First-principles data

HSE06 on r2SCAN+rVV10 geometries predicts that a free-standing (101) film of 8 cation layers cut from polar orthorhombic (Pca21) HfO2 (polar axis c, with 3 × (O replaced by NH) on each face per 36 Å² cell) (remark: not checked against measurements; it may have no barrier to the lower form; sensitive to the arrangement of H; only metastable; the k-mesh can miss a band edge) has an electron affinity of the P+ face measured from the bulk EC of -0.47 eV and an electron affinity (EA) based on the bulk conduction band edge, on the face with negative polarisation charge of 1.50 eV.
RPBE//rev-vdW-DF2 predicts that *CNC(CH2)NC → *CH2CNC + *CN on Ru(0001) (CN precoverage 3.9 nm⁻²) (1.02 nm² cell) (remark: the layer rearranges into a higher form than its reference, and a lower one may exist) has a barrier height from the adsorbed reactant to the transition state of 1.13 eV and a reverse activation energy relative to the separately adsorbed products of 0.57 eV.
HSE06-D3//r2SCAN+rVV10 predicts that Sn(iPr)(NMe2)3 adsorbed on α-cristobalite SiO2(101) with 4.9 single silanols per nm² (coverage 0.61 per nm², intact) (remark: the same calculation in r2SCAN+rVV10 missed its lab check; at best metastable, as a reacted form is lower in r2SCAN+rVV10) has an adsorbate binding energy Eb (more negative = stronger binding) of -1.14 eV.
DFT-r2SCAN gives an O atom (bonded to 2 In and 1 Zn; 2.86 Å from the defect) at an O vacancy holding two H (charge +2; as one H on metal and a hydroxyl; the missing O was bonded to 2 In and 1 Zn; nearest metals In at 2.1 Å, In at 2.1 Å, Zn at 2.6 Å, Zn at 3.6 Å and Zn at 3.6 Å) in a-InGaZnO4 (low density, 5.53 g/cc) (remark: not checked against measurements; a learned potential made the glass; without the cell's charged background, about 0.2 eV higher per unit of positive charge; with the core hole its sign may differ) an initial-state O 1s core-level binding energy shift relative to the O average in the defect-free film of -0.21 eV and an O 1s binding energy shift in the initial-state approximation, relative to the same atom without the defect of 0.20 eV.